## cubic CaH₂ (calcium hydride) (space group Fm-3m, no. 225), CaF2-type starting structure
DFT-r2SCAN results
density: 1.755 g/cm³
mean distance to the nearest neighbour: 2.347 Å
lattice constant a: 5.421 Å
shortest distance from Ca to another atom: 2.347 Å
experimental value: CaH2 (orthorhombic, Pnma): density 1.9 g/cm³ (calculated from unit cell)

## tetragonal Cd₂ScPd₃ (space group P4/mmm, no. 123)
BEEF-vdW results
density of states within about 0.2 eV of the Fermi level: 0.432 states/eV per atom

## hexagonal TaP (tantalum phosphide) (space group P6₃/mmc, no. 194)
DFT-PBEsol results
formation energy: -0.4 eV per atom

## monoclinic Ca₂BiSbO₆ (space group C2/m, no. 12), at the lattice parameters of Ba₂BiSbO₆
LAK results
mean electron effective mass: 0.57 electron masses

## tetragonal KNa₂PO₄ (space group I-42m, no. 121)
DFT-PBEsol results
calculated band gap: 4.3 eV

## tetragonal K₂MgCl₂Br₂ (space group I4/mmm, no. 139)
DFT-PBEsol results
hole mass (harmonic mean over directions): 1.685 m_e

## tetragonal Ta₄Pt₅Pd (space group P4/mmm, no. 123)
PET-OMAD-S (machine-learned potential) results
volume: 16 Å³ per atom

## hexagonal CrIr₃ (space group P6₃/mmc, no. 194), +0.75% [0001] uniaxial strain
MVS results
net magnetic moment: 0.3 μB per atom

## monoclinic Rb₂Na₃Br₅ (space group C2/m, no. 12)
EV93 results
mean electron effective mass: 0.39 electron masses

## orthorhombic VRh (space group Pmma, no. 51), at the lattice parameters of NbRh
DFT-r2SCAN results
density of states within about 0.2 eV of the Fermi level: 0.808 states/eV per atom
mean Fermi velocity: 4.296 10⁵ m/s
spin polarisation near the Fermi level: 10.63 %
largest spin moment on one atom: 1.808 μB

## rhombohedral LiYTi₂O₆ (space group R3, no. 146)
DFT-PBEsol results
calculated band gap: 3.2 eV

## trigonal SnPb₂Se₃ (space group P-3m1, no. 164)
DFT-r2SCAN results
density: 7.409 g/cm³
mean distance to the nearest neighbour: 3.053 Å
lattice constant a: 4.332 Å
lattice constant c: 10.62 Å
mean distance from the Se site to its 6 nearest neighbours: 3.064 Å

## monoclinic C₂N₂Se₄ (space group P2₁/c, no. 14)
rVV10 results
density: 3.191 g/cm³
mean distance to the nearest neighbour: 1.634 Å
lattice constant a: 9.062 Å
lattice constant b: 8.433 Å
lattice constant c: 10.60 Å
β of the conventional cell: 109.0 °

## Ti2Ru2CoCuAl2 (space group P-4m2), P-4m2 order with 33% unlike pairs
BLYP results
density of states within about 0.4 eV of the Fermi level: 0.413 states/eV per atom

## tetragonal CoCuAuNi₂ (space group P4mm, no. 99), (001) biaxial strain, ε∥ = +1.6%, ε⊥ = 0
DFT-PBEsol results
net magnetic moment: 0.5 μB per atom

## Pb2MgS3 (space group I4/mmm)
DFT-HSE06 results
calculated smallest direct gap: 1.797 eV

## monoclinic ZrNi₃Ge₂Si₂ (space group Pm, no. 6), shear strain of +1.8% between the [010] and [100] directions
DFT-HSE06 results
calculated band gap: 0.0 eV

## orthorhombic Cu₂CoI₄ (space group Fmm2, no. 42), (001) in-plane biaxial strain of +2.25%
DFT-r2SCAN results
volume: 31 Å³ per atom

## B5P3As2 (space group C2)
HSE06@PBE results
calculated band gap: 1.9 eV

## rhombohedral Mn₂Ni₃ (space group R-3m, no. 166), (10-10) biaxial strain, ε∥ = -3.6%, ε⊥ = 0
DFT-PBEsol results
mean distance to the nearest neighbour: 2.342 Å
shortest distance from Mn to its first shell of neighbours: 2.325 Å
longest distance from Mn to its first shell of neighbours: 2.419 Å

## Ca2CPNIBr (space group Pm)
DFT-HSE06 results
calculated band gap: 3.6 eV

## rhombohedral Ta₅CN₄ (space group R-3m, no. 166), under an applied pressure of 1.5 GPa
DFT-r2SCAN results
volume: 11 Å³ per atom

## trigonal Nb₃TiC₂Sn₂ (space group P3m1, no. 156)
PBEsol+SOC results
calculated band gap: 0.0 eV

## P (space group Pm-3m), at 2.5 GPa
r2SCAN+D3(BJ) results
lattice constant a: 2.401 Å
density: 3.714 g/cm³
mean distance to the nearest neighbour: 2.401 Å
shortest distance from P to its first shell of neighbours: 2.401 Å
longest distance from P to its first shell of neighbours: 2.401 Å
change in volume: -1.857 %
experimental value: P (yellow (white) phosphorus, I-43m) at ambient pressure: density 1.82 g/cm³ (293 K)

## Al5SiTe4 (space group I4/m), on the lattice of Sc5SiTe4
r2SCAN+SOC results
density of states within about 0.2 eV of the Fermi level: 0.283 states/eV per atom

## orthorhombic Mg₃Y₂Co₂ (space group Cmmm, no. 65)
DFT-r2SCAN results
longest distance from Co to its first shell of neighbours: 2.221 Å

## pyrite-type tin dioxide, shear strain of +1.12% between the [110] and [001] directions
DFT-PBEsol results
remark: doubtful
hole mass (harmonic mean over directions): 2.274 m_e

## orthorhombic Ba₃CaS₄ (space group Pmma, no. 51)
DD-RSH-CAM results
calculated band gap: 3.7 eV

## TiSi (space group Cmmm)
DFT-PBEsol results
remark: without LO-TO splitting
highest zone-center phonon frequency: 365 cm⁻¹

## vacancy-ordered double perovskite cesium tin(IV) chloride
BLYP results
shear modulus (Hill average): 3.47 GPa
Young's modulus (Hill average): 8.98 GPa
elastic constant C11: 10.96 GPa
elastic constant C12: 5.31 GPa
elastic constant C44: 3.99 GPa

## cubic Hf₄Ta₄MnFe₇ (space group P-43m, no. 215)
OFR2 results
net magnetic moment: 0.2 μB per atom

## CaSnI4 (space group C2/m)
DFT-HSE06 results
remark: doubtful: it includes the strain energy of another functional's geometry
formation energy: -1.2 eV per atom